First-principles data

crystal  symmetry  case  measured  functional  energy of formation [eV per atom]
chalcopyrite CuGaTe2  -  spin-paired calculation  CuGaTe2 (I-42d): formation enthalpy = -168.2 kJ/mol  r2SCAN+rVV10  -0.32
ZrNb3N4  Pm-3m  -  -  r²SCAN  -1.31
Mg3WN4  I4/mmm  -  -  r²SCAN  -0.89
NaLiZnTe2  I-4m2  -  -  r2SCAN+rVV10  -0.84
Sr3In2O5F2  I4/mmm  -  -  r²SCAN  -2.76
CaAg4Al2  I4/mmm  -  -  r²SCAN  -0.22
AgGaTeS  I212121  -  -  r2SCAN+rVV10  -0.43
LiB6C  Amm2  -  -  r2SCAN+rVV10  -0.27
P2Se5  Fdd2  -  -  r2SCAN+rVV10  0.00
HfCu  P4/nmm  -  -  optB86b-vdW  -0.17
K2PbO2  P-1  -  -  r2SCAN+rVV10  -1.44
Sr2GdRuO6  P21/c  -  -  r²SCAN  -2.68
ScPdBi  P63/mmc  -  -  r²SCAN  -0.64
InMoF6  R-3  -  -  r2SCAN+U  -2.81
CaZrGeO5  P-1  -  -  HSE  -2.84
Ti2SnO6  P-31m  spin-paired calculation  -  r²SCAN  -2.79